{"formula": "Ti2AlN", "sg": "P6_3/mmc", "case": "interstitial O (O_i) diffusion", "xc": "RPBE on rescaled r²SCAN geometries", "remark": "not checked against measurements", "migration barrier for diffusion within the (001) plane (without zero-point energy) [eV]": 1.49, "migration barrier for diffusion within the (001) plane (with zero-point energy from r2SCAN) [eV]": 1.47}